{"compound": "ZnMo4GeC2", "space_group": "P-6m2", "method": "r²SCAN", "remark": "metallic, and in good metals electrons carry most of the heat", "electron thermal conductivity ke at 300 K (WF law) [W/(m·K)]": 19, "bulk modulus divided by modulus of rigidity": 1.96, "longitudinal wave speed cL [km/s]": 6.39, "transverse elastic wave velocity vt [km/s]": 3.52, "average speed of sound [km/s]": 3.93, "θ_Debye [K]": 494, "minimum phonon thermal conductivity [W/(m·K)]": 1.3}